Q: What does r²SCAN with HSE06 band edges give for Mg on the Sc site ($\mathrm{Mg_{Sc}}$) in ordered Sc$_{2}$Se$_{0.5}$S$_{2.5}$ (C2/m) (lattice site 4i, frac. coords [0.49, 0, 0.73]) (remark: further charges may be stable)?
A: The ZPL of the conduction-band-to-defect transition (initial charge state 0) is 0.69 eV, the reorganisation energy λ for electron capture by a centre of charge 0 is 0.53 eV, the average phonon energy ⟨ħω⟩ for electron trapping at a defect of charge 0 is 30 meV, the lower bound on the Huang–Rhys factor S for electron capture in charge state 0 is 17.5 and the classical barrier height E$_{b}$ for radiationless electron capture at defect charge 0 is 0.01 eV.

Q: What does r²SCAN with HSE06 band edges give for N on the O site ($\mathrm{N_{O}}$) in m-zirconia (Wyckoff site 4e at 0.05, 0.76, 0.02, growth conditions giving the lowest defect formation energy) (remark: further charges may be stable)?
A: The defect formation energy E^f for a mid-gap Fermi level is 1.22 eV.